Simulation summary

ordered Hg$_{0.2}$Zn$_{0.8}$S [R3m] by Stillinger-Weber (force field) (remark: without LO-TO splitting) -> top zone-centre optical mode 463 cm^-1